formula	symmetry	case	theory	result	experiment
Ag4LaMg6	P-6m2, #187	-	r2SCAN	optical reflectivity R at 450 nm 59 %; optical reflectivity R at 550 nm 65 %; optical reflectivity R at 633 nm 74 %; optical reflectivity R at 650 nm 74 %	-
tungsten telluride	R3m, #160	-	r2SCAN+rVV10	elastic modulus c11 138 GPa; elastic modulus c12 27.4 GPa; elastic modulus c13 13.1 GPa; elastic modulus c33 39.1 GPa; elastic modulus c44 15.0 GPa; elastic modulus c14 3.3 GPa	-
Al3Gd3Ge2Pd	P-62m, #189	-	r2SCAN	average volume of gadolinium atoms by Bader partitioning 18.1 Å³; average volume of palladium atoms by Bader partitioning 29.1 Å³; average volume of aluminum atoms by Bader partitioning 13.8 Å³; average volume of germanium atoms by Bader partitioning 28.7 Å³	-
CaIn6Pd	P4/mmm, #123	-	r2SCAN	interband contribution to ε_2 at 3 eV 11; interband contribution to ε_2 at 5 eV 3.8	-
Ba3O2P2S6	P-3m1, #164	-	r2SCAN+rVV10	m*_DOS (electrons) 0.60 m_0; effective conduction band density of states (300 K) 1.2e+19 cm⁻³; spacing of the two lowest CBs 0.82 eV; hole effective mass 0.79 m_0; hole DOS mass m_dh 1.4 m_0; N_V (300 K) 4.1e+19 cm⁻³	-
MnNi4Ta	F-43m, #216	-	r2SCAN	magnetization M 0.76 μ_B/atom	-
OsOF4	P212121	-	r2SCAN+rVV10	magnetization M 0.00 μ_B/atom	-
Cu2PtSn8	C2/m, #12	-	r2SCAN	electron occupation of the 5d subshell per platinum atom 9.0; Pt 5d-band center vs. E_F (occupied states) -3.99 eV; electron occupation of the 3d subshell per copper atom 9.7; Cu 3d-band center vs. E_F (occupied states) -3.35 eV; electron occupation of the 5s subshell per tin atom 1.5; Sn 5s-band center vs. E_F (occupied states) -7.26 eV	-
Ag2Nb4O11	R-3c, #167	-	r2SCAN	energy separation between the two highest valence bands 0.00 eV	-
GdN3Zn3	P63/mmc, #194	-	HSE06	computed band gap 1.80 eV	-
C3Mn4Nb2Zn3	C2/c, #15	-	r2SCAN	N(E_F) 0.33 per eV per atom	-
Mn5Ge	Cmmm	-	r2SCAN+SOC	magnetization due to electron spin 0.34 T	-
K4Y3NpS8	R-3m	-	r2SCAN+rVV10	fully spin-polarised energy range at the top of the valence band 1.77 eV; opposite-spin conduction band edge above the CBM 0.13 eV	-
Ti5Ru6Al	Immm	-	r2SCAN	average interband dielectric loss factor ε″ over the 800–2500 nm band 15	-
NbRh3Zn2	P4/mmm, #123	-	r2SCAN	E_form -0.51 eV/atom	-
RbAg2IrBr8	P-1	-	r2SCAN+rVV10	magnetization M 0.03 μ_B/atom	-
Ce2HTe2F	P-6m2	-	r2SCAN	volume 23.0 A^3/atom	-
La2Pd3CuAs4	P-4m2	-	r2SCAN	electric field gradient V_zz at La 0.99 ×10²¹ V/m²; asymmetry parameter of the electric field gradient at La 0.85; La NQCC (absolute value) 4.95 MHz; highest La NQR frequency 0.978 MHz; electric field gradient V_zz at Cu 0.54 ×10²¹ V/m²; asymmetry parameter of the electric field gradient at Cu 0.00	-
GeLi4NiO6	C2, #5	-	r2SCAN+U	E_form -1.91 eV/atom	-
Mg4NSb2	I4/mmm, #139	-	r2SCAN	computed band gap 0.00 eV	-
HfFe4Cu	F-43m	-	r2SCAN	partial DOS of Hf 5d states at E_F per eV and Hf atom 0.34; partial DOS of Fe 3d states at E_F per eV and Fe atom 0.34; partial DOS of Cu 3d states at E_F per eV and Cu atom 0.084	-
CaCeY2N4	P2/m	-	r2SCAN shifted to the HSE06 gap	computed absorption onset energy minus bandgap 0.06 eV; photon energy hν at the 10 per micron onset of direct absorption 2.00 eV; coefficient of direct absorption for 589 nm light 13 per μm; ideal solar cell efficiency for a 0.5 μm thick absorber with direct absorption only 30.4 %	-
6H-cadmium(II) iodide	P3m1, #156	-	r2SCAN shifted to the HSE06 gap+SOC	long-wavelength limit of the optical refractive index n_∞ 2.24; ε_inf 5.00; n(589 nm) 2.35; long-wavelength Δn 0.033; birefringence at 589 nm 0.035; V_d 14	CdI2 (phase not stated): refractive index 2.7 (at 600 nm), electronic permittivity 4.3 (along c, infrared reflectivity), size of the birefringence 0.2 (single crystal, at 650 nm, approximate, uniaxial negative)
Np3O10U2	P-1, #2	-	r2SCAN+U	volume 13.5 A^3/atom	-
Sr2NiIr3Sn4	P-4m2	193Ir Mössbauer spectrum	r2SCAN	average isomer shift relative to Ir metal 0.22 mm/s	-
Fe2PtTa	I-4m2, #119	-	r2SCAN	NN Fe–Pt separation 2.66 Å; NN Ta–Fe separation 2.66 Å	-
LaMg2GaSi	I4mm	-	r2SCAN	optical reflectivity R at 450 nm 52 %; optical reflectivity R at 550 nm 51 %; optical reflectivity R at 633 nm 52 %; optical reflectivity R at 650 nm 52 %	-
Ba5(O2)(PO4)3	P63/m	-	r2SCAN shifted to the HSE06 gap	ordinary index n_o at 589 nm (E ⊥ c) 1.68; RI at 589 nm (along c) 1.73	-
CuInMnSe3	Cm, #8	-	r2SCAN+rVV10	valence-band separation E_v1 − E_v2 within the VBM spin channel 0.09 eV	-
HfOsTi4	C2/m, #12	-	r2SCAN	unscreened Drude plasma energy 2.71 eV; smallest principal value of unscreened ħω_p 2.57 eV; lowest plasmon frequency 9.50 eV; solar absorptance α_s (opaque) 44 %; visible light transmission (VLT) through a 10 nm film 18 %; bandwidth of hyperbolic dispersion 0.00 eV	-
MgO6WZn2	R3, #146	-	r2SCAN	rate of change of the band gap with pressure 5.1 meV/GPa; computed hydrostatic deformation potential of the gap (dE_g/dlnV) -0.80 eV; computed volume deformation potential of the minimum direct band gap -0.55 eV; modulus of hydrostatic compression 156 GPa	-
AuLa2Ni4Sb3	P-4m2, #115	-	r2SCAN	E_form -0.70 eV/atom	-